We ran r²SCAN on La2RuSi2 (space group C2/m) and found that its average net Bader charge per La atom is 1.27 e, its average net Bader charge per Ru atom is -1.13 e and its average net Bader charge per Si atom is -0.71 e.

When PtBr4 (platinum(IV) bromide) (space group P2/c) is calculated with r2SCAN+rVV10, the conduction-band effective mass is 2.40 m_e.